Computed values

Task: estimate the HSE06 result for an O vacancy with added F near the interface of amorphous Al2O3 on amorphous In3GaZn2O8 (1.3 Å into the amorphous In3GaZn2O8 from interface 1) (remark: one site in one model).
Answer: total spin moment in charge state +1 0.00 μB, shortest bond length of the F atom, to Ga, charge state +1 1.902 Å and IAO charge of the F atom, charge state +1 -0.50 e

Task: estimate the HSE06 result for P on S's site beside a vacancy of S across the layer in free-standing monolayer 2H-WS2 (remark: such sites, shapes and spins missed their lab check).
Answer: total magnetic moment (spin only) in charge state +1 0.0 μB, dNN(P–W), q = +1 2.28 Å, Bader charge of the P atom in charge state +1 -0.65 e, total magnetic moment (spin only) in charge state 0 1 μB, dNN(P–W), q = 0 2.35 Å and Bader charge of the P atom in charge state 0 -0.59 e

Task: estimate the HSE06 result for an O-vacancy complex with 2 N in place of 2 neighboring O, near the interface between amorphous HfO₂ and the amorphous In₂O₃ beneath it (distance from interface 1 into the amorphous HfO₂: 0.0 Å) (remark: one site in one model; the defect moves or rebonds away from this site).
Answer: total spin moment in charge state +2 0.00 μB

Q: What does HSE06 give for defect complex of an oxygen vacancy and an added nitrogen atom near the a-Al₂O₃/a-InGaZnO₄ heterointerface (distance from interface 1 into the amorphous Al₂O₃: 2.0 Å) (remark: one site in one model)?
A: The total spin moment in charge state 0 is 1 μB, the shortest bond length of the N atom, to Al, charge state 0 is 1.879 Å, the IAO charge of the N atom, charge state 0 is -0.76 e and the largest local magnetic moment by Hirshfeld analysis, on N, charge state 0 is 0.73 μB.

Q: What does HSE06 give for substitutional O on one S site with an adjacent S vacancy on the opposite side of free-standing monolayer 2H-MoS₂ (remark: such sites, shapes and spins missed their lab check)?
A: The total magnetic moment (spin only) in charge state -1 is 1 μB, the dNN(O–Mo), q = -1 is 2.03 Å and the Bader charge of the O atom in charge state -1 is -1.11 e.

Task: estimate the HSE06 result for an O dangling bond (backed by one Si) with Cl in place of the O near the interface of SiO2 on Si(001) (model 3) (distance from interface 1 into the amorphous SiO₂: 5.4 Å) (remark: one site in one model).
Answer: total spin moment in charge state 0 0.00 μB, shortest bond length of the Cl atom, to Si, charge state 0 2.029 Å and IAO charge of the Cl atom, charge state 0 -0.31 e

Q: What does HSE06 give for defect complex of an oxygen vacancy and an added hydrogen atom near the a-Al₂O₃/a-InGaZn₄O₇ heterointerface (distance from interface 1 into the amorphous Al₂O₃: 0.7 Å) (remark: one site in one model; the passivant doesn't stay bonded at the defect; its depth differs with its charge)?
A: The total spin moment in charge state +3 is 0.00 μB, the shortest bond length of the H atom, to O, charge state +3 is 0.977 Å and the IAO charge of the H atom, charge state +3 is 0.41 e.

Q: What does HSE06 give for Ti_ad on free-standing ML SnO (remark: the same atoms are lower as another defect; such sites, shapes and spins missed their lab check)?
A: The total magnetic moment (spin only) in charge state +2 is 2 μB, the dNN(Ti–O), q = +2 is 1.80 Å, the height of the Ti atom above the outermost atomic plane (q = +2) is 0.25 Å, the Bader charge of the Ti atom in charge state +2 is 1.74 e, the total magnetic moment (spin only) in charge state +1 is 1 μB and the dNN(Ti–O), q = +1 is 1.82 Å.

Task: estimate the HSE06 result for nitrogen substituting for oxygen together with added hydrogen near the amorphous HfO₂/amorphous InGaZn₄O₇ interface (distance from interface 1 into the amorphous InGaZn₄O₇: 0.5 Å) (remark: one site in one model; the passivant doesn't stay bonded at the defect; its depth differs with its charge).
Answer: total spin moment in charge state +1 1 μB and largest local magnetic moment by Hirshfeld analysis, on N, charge state +1 0.78 μB

Task: estimate the HSE06 result for interstitially incorporated H close to where the HfO₂/SiO₂ stack meets a strained Si₀.₇₅Ge₀.₂₅(001) layer pseudomorphic to Si (6.6 Å from interface 4 on the Si₀.₇₅Ge₀.₂₅ side, bottom Si₀.₇₅Ge₀.₂₅(001) surface in contact with SiO₂, bound to 2 Si in the +1 charge state and 1 Si in the -1 state) (remark: one site in one model).
Answer: total spin moment in charge state +1 0.00 μB, shortest bond length of the H atom, to Si, charge state +1 1.592 Å and IAO charge of the H atom, charge state +1 -0.14 e

Q: What does HSE06 give for C on Si's site near the interface of nitrided SiO2 on the polar faces of 4H-SiC (5.8 Å into the 4H-SiC from interface 1, the Si face, (0001), of 4H-SiC against nitrided SiO2, at a site bonded to 4 C) (remark: one site in one model)?
A: The total spin moment in charge state +2 is 0.00 μB, the distance from the C atom to its nearest bonded neighbour, C, charge state +2 is 1.502 Å and the IAO charge of the C atom, charge state +2 is 0.17 e.

Q: What does HSE06 give for an O vacancy near the interface of amorphous ZrO2 on amorphous Al2O3 (3.0 Å into the amorphous Al2O3 from interface 1, at a site bonded to 3 Al) (remark: one site in one model)?
A: The total spin moment in charge state +2 is 0.00 μB and the shortest Al-Al distance across the vacancy in charge state +2 is 3.30 Å.

Q: What does HSE06 give for interstitial H near Si₃N₄-covered polar faces of GaN (0.0 Å into the amorphous Si3N4 from interface 2, the N face, (000-1), of GaN against Si3N4, bonded to 1 N at charge +1, bonded to 1 N at charge -1) (remark: one site in one model; the H stays a proton, with its electrons on the stack's own atoms)?
A: The total spin moment in charge state -1 is 0.00 μB, the shortest bond length of the H atom, to N, charge state -1 is 1.017 Å and the IAO charge of the H atom, charge state -1 is 0.29 e.

Q: What does HSE06 give for H interstitial near the m-HfO₂(001)/a-SiO₂ interface (amorphous SiO₂ layer, 3.2 Å away from interface 2, bonded to 1 oxygen when the charge is +1 and to 1 silicon when it is -1) (remark: one site in one model; its depth differs with its charge)?
A: The total spin moment in charge state -1 is 0.00 μB, the shortest bond length of the H atom, to Si, charge state -1 is 1.48 Å and the IAO charge of the H atom, charge state -1 is -0.23 e.

Q: What does HSE06 give for Si on S's site in free-standing monolayer 1T-HfS2 (remark: a carrier spreads over the cell; such sites, shapes and spins missed their lab check)?
A: The total magnetic moment (spin only) in charge state +1 is 1 μB, the dNN(Si–S), q = +1 is 2.34 Å, the height of the Si atom above the outermost atomic plane (q = +1) is 0.73 Å and the Bader charge of the Si atom in charge state +1 is 0.47 e.

Q: What does HSE06 give for substitutional C on the S site in freestanding 1T-SnS₂ monolayer (remark: such sites, shapes and spins missed their lab check)?
A: The total magnetic moment (spin only) in charge state -1 is 1 μB, the dNN(C–Sn), q = -1 is 2.17 Å and the Bader charge of the C atom in charge state -1 is -1.08 e.

Q: What does HSE06 give for a-Al₂O₃/a-InGa₃Zn₂O₈ interface with a nearby oxygen vacancy (d = 2.6 Å from interface 1 into a-InGa₃Zn₂O₈, first shell 1 Ga / 2 Zn) (remark: one site in one model)?
A: The total spin moment in charge state +2 is 0.00 μB and the shortest Ga-Zn internuclear distance across the vacancy with the defect in charge state +2 is 3.41 Å.

Task: estimate the HSE06 result for an N dangling bond (backed by two Si) with added H near the interface of SiO2 on Si3N4 (3.7 Å into the amorphous Si3N4 from interface 2) (remark: one site in one model).
Answer: total spin moment in charge state 0 0.00 μB

Q: What does HSE06 give for Re on W's site beside O on Se's site in free-standing monolayer 2H-WSe2 (remark: such sites, shapes and spins missed their lab check)?
A: The total magnetic moment (spin only) in charge state +1 is 0.0 μB, the dNN(Re–O), q = +1 is 2.07 Å, the Bader charge of the Re atom in charge state +1 is 0.86 e, the dNN(O–W), q = +1 is 2.05 Å, the Bader charge of the O atom in charge state +1 is -1.12 e and the total magnetic moment (spin only) in charge state 0 is 1 μB.

Task: estimate the HSE06 result for a Ge dangling bond (backed by two Ge and one O) with added Cl near the interface of SiO2 on Ge(001) (0.6 Å into the Ge from interface 1) (remark: one site in one model).
Answer: total spin moment in charge state 0 0.00 μB, shortest bond length of the Cl atom, to Ge, charge state 0 2.166 Å and IAO charge of the Cl atom, charge state 0 -0.25 e

Task: estimate the HSE06 result for interstitial hydrogen near the interface between amorphous Hf₀.₅Zr₀.₅O₂ and the underlying amorphous SiO₂ (amorphous Hf₀.₅Zr₀.₅O₂ layer, 0.1 Å away from interface 1, bonded to 1 oxygen when the charge is +1 and to 1 hafnium when it is -1) (remark: one site in one model).
Answer: total spin moment in charge state -1 0.00 μB, shortest bond length of the H atom, to Hf, charge state -1 1.804 Å and IAO charge of the H atom, charge state -1 -0.27 e

Q: What does HSE06 give for a-HfO₂/a-InGa₃Zn₂O₈ interface with a nearby oxygen vacancy (d = 4.0 Å from interface 2 into a-InGa₃Zn₂O₈, first shell 1 Ga / 3 In) (remark: one site in one model; the defect moves or rebonds away from this site)?
A: The total spin moment in charge state +1 is 1 μB, the shortest Ga-In internuclear distance across the vacancy with the defect in charge state +1 is 3.44 Å and the largest local magnetic moment by Hirshfeld analysis, on In, charge state +1 is 0.30 μB.

Task: estimate the HSE06 result for molybdenum interstitial embedded in the layer of an unsupported 2H-MoTe₂ monolayer (remark: may be a broken-symmetry spin state; such sites, shapes and spins missed their lab check).
Answer: total magnetic moment (spin only) in charge state 0 0.0 μB and total magnetic moment (spin only) in charge state -1 1 μB

Task: estimate the HSE06 result for an O vacancy near the interface of Al2O3 on 4H-SiC(0001) (5.9 Å into the amorphous Al2O3 from interface 1, the Si face, (0001), of 4H-SiC against Al2O3, at a site bonded to 3 Al) (remark: one site in one model).
Answer: total spin moment in charge state +2 0.00 μB and shortest Al-Al distance across the vacancy in charge state +2 4.05 Å